First-principles data

hexagonal Lu₃CuSiS₇ (P6₃, #173) by r2SCANh -> theoretical Eg 3.05 eV
orthorhombic RbY₂H₇ (Cmmm, #65) by PBE -> ρ_calc 2.73 g cm⁻³, signed distance to the hull of all other phases (positive above) 146 meV/atom, crystal binding energy relative to isolated atoms 2.88 eV atom⁻¹